Simulation summary

orthorhombic BeLiSb in #62 was studied in DD-RSH-CAM with spin-orbit coupling, where its calculated energy band gap equals 0.65 eV. orthorhombic Cl$_{5}$K$_{3}$Pd in #62 was studied in HSE06, where its calculated energy band gap equals 3.26 eV. In experiments on LiCuS (phase not stated), the optical gap is 2.0 eV (indirect transition assumed, sputtered film, optical transmission and reflection). Within HSE06, LiCuS in P4/nmm is found to have a calculated energy band gap of 2.33 eV. trigonal F$_{6}$K$_{2}$Po in #162 was studied in r²SCAN, where its calculated energy band gap equals 5.46 eV. Within HSE06, rhombohedral AgScSe$_{2}$ in #166 is found to have a calculated energy band gap of 1.87 eV. Within HSE06, orthorhombic FOSc in #59 is found to have a calculated energy band gap of 6.51 eV. Within DD-RSH-CAM with spin-orbit coupling, cubic BiCl$_{6}$Cs$_{2}$Li in #225 is found to have a calculated energy band gap of 4.76 eV. cubic F$_{6}$In$_{2}$LiSc in #225 was studied in HSE06, where its calculated energy band gap equals 3.91 eV.